Calculated properties

Y6ZnSe2S3 (space group #12) was studied in r2SCAN meta-GGA, where its Y–S nearest-neighbor distance equals 2.79 angstrom, its Y–Zn nearest-neighbor distance equals 2.80 angstrom and its Y–Se nearest-neighbor distance equals 2.88 angstrom.